Simulation summary

Formula  Symmetry  System  Method  Theoretical E_gap [eV]  lab value
C₄H₈N₂S₂  C2/c  at 6 GPa  HSE06+D3  4.55  -
fluorite-type tin dioxide  -  -  vdW-DF-cx  0.33  SnO2 (phase not stated): band gap 3.6 eV (bulk, approximate)
Sn₂TaS₆  R3̄  +1.5% shear strain between [11-20] and [0001]  HSE12s  0.00  -
Y3LuS4Te2  P-1  P-1 order with 36% unlike pairs  optB88-vdW  1.76  -
GaFe₆Ge  P4/mmm  -  TM  0.00  -
AlAuAg₂  P4/mmm  -  SOGGA  0.00  -
ZnBa₃P₂O  P4/mmm  at 4.5 GPa  r2SCAN  0.60  -
CoRh3Cu4Al8  Imm2  +1.5% biaxial strain in the (001) plane  r2SCAN  0.00  -
AlAu₂Mn  Pmmm  on the lattice of MnAu2Ga  HISS  0.00  -
Sn₄PdSr  Cmcm  -  r2SCAN  0.00  -
Cd₂K₃F₇  I4/mmm  on the lattice of K3Zn2F7  TM  3.38  -
Ga2Y3N5  C2/m  -  GW (G₀W₀@PBE)  1.87  -
SnAl₄Co₅  P4/mmm  -  HSE06  0.00  -
Cs₃SO₄H  P4̄3m  -  DD-PBE0  5.54  -
ordered ScTa₀.₇₅Nb₀.₂₅O₄  C2  -  LDA  3.33  -
IrZrLiSi  F4̄3m  -  r2SCAN-L  1.59  -
In₆PAs₂Sb₃  Cm  -  r2SCAN  0.00  -
C₆H₈I₄Hg₂N₂  P1̄  at 4 GPa  HSE06+D3  2.65  -
ZnBeSiGeAs₄  C2  I-4 order  HSE06  1.38  -
Sn2PbCdSe4  Cmmm  -  HSE06  0.00  -
cesium tellurite  P321  -  evGW@r2SCAN  6.32  -
RhCo3Ni2Ga6  I4/mmm  -1.5% biaxial strain in the (110) plane  HSE06  0.00  -
ordered PtGeTe₀.₅Se₀.₅  P2₁  -1% uniaxial strain along [010]  r2SCAN  0.30  -
AlBiSe  Pnma  on the lattice of AlBiTe  evGW0@PBEsol  1.71  -